PBEsol on HSE06 geometries run on corundum (aluminum(III) oxide), Zr_Al–Y_Al pair, charge -1, spin 1, about C1 symmetry, nucleus: Al with 6 O at 1.74 to 2.04 Å, 3.31 Å from the atom with the most spin (remark: the isotropic part lacks core polarization) finished: isotropic ²⁷Al hyperfine coupling a = 16.0 MHz, axial ²⁷Al hyperfine coupling b (A∥ = a + 2b) = 0.77 MHz
DD-PBE0 on HSE06 geometries run on aluminium nitride, Zr_Al–S_N pair, charge +1, spin 1/2, about Cs symmetry, nucleus: Al with 3 N at 1.85 to 1.86 Å and 1 S at 2.20 Å, 3.83 Å from the atom with the most spin (remark: the isotropic part lacks core polarization) finished: isotropic ²⁷Al hyperfine coupling a = 31.7 MHz, axial ²⁷Al hyperfine coupling b (A∥ = a + 2b) = 2.83 MHz